PdSn (space group Pnma), (010) surface, 7.9 Å film by PBEsol → calculated E_gap 0.00 eV [experiment: bulk PdSn (B31, Pnma): band gap = 0 eV (a metal, no gap)]
SnPbGe2Si2 (space group Cm) by MACE-MPA-0 (machine-learned potential) → Voigt–Reuss–Hill shear modulus 20.42 GPa, Young's modulus (Voigt–Reuss–Hill average) 54.16 GPa, highest zone-center phonon frequency of the computed cell 349.5 1/cm, ΔE_mix vs. Cm SnGeSi and Cm PbGeSi 10.61 meV per atom, Poisson's ratio νH in the Hill approximation 0.326, polycrystalline longitudinal elastic wave velocity vl 3.802 km/s
ordered GaTe0.25Se0.5S0.25 (space group P3m1), point defect Ga_Se⁰ (site 2 of 2), 32-atom cell by PBE+D3(BJ) → average outward displacement of the defect's nearest neighbors 0.108 Å, largest host-atom relaxation distance 0.145 Å
ordered PdSi0.5Ge0.5 (010) surface (space group Pmc21), 18.5 Å film by LDA → electronic DOS in a window of about ±0.2 eV centered on the Fermi energy 0.378 states/eV per atom
WGeSi (space group Cmmm) by PBEsol (remark: without LO-TO splitting) → highest optical phonon frequency at Γ 403 1/cm
ZnGaPS (space group R3m) by PET-MAD-S 1.6+D3(BJ) (machine-learned potential) → average volume per atom 19.7 Å³ per atom
GeSnPCl (11-20) surface (space group R3m), 7.8 Å film by PBE (remark: doubtful: it includes the strain energy of another functional's geometry) → surface energy 0.20 J/m2
TiAl2 (space group Cmmm), (010) surface, 6.0 Å film by PBEsol → mean distance to the closest neighbouring atom 2.721 Å, slab thickness between the outermost nuclei 4.192 Å, closest atom–atom distance 2.677 Å
CrTaSe4 (space group P-6m2), vanadium at the tantalum position, 1 in 4 by rev-vdW-DF2 → electronic DOS in a window of about ±0.4 eV centered on the Fermi energy 0.441 states/eV per atom, electron spin polarization in an energy window around EF -2.18 %, net spin magnetic moment per cell 1.74 Bohr magnetons, maximum local spin moment 0.958 Bohr magnetons
orthorhombic tridymite (SiO2) (space group C2221), (110) slab, 13.2 Å film by MACE-MPA-0+D3(BJ) (machine-learned potential) → surface energy 1.85 J/m2 [experiment: SiO2 (amorphous): mean surface energy = 0.26 J/m² (296 K, total surface energy (enthalpy), heat of solution)]
Zr2CN (10-10) surface (space group R-3m), 4.7 Å film by r2SCAN → vacuum work function 4.15 eV
ordered BaZr0.5Ti0.5O3 (space group Pmm2), point defect O_i⁰, 40-atom cell, from the pure elements by MACE-MPA-0+D3(BJ) (machine-learned potential) → E_form 1.15 eV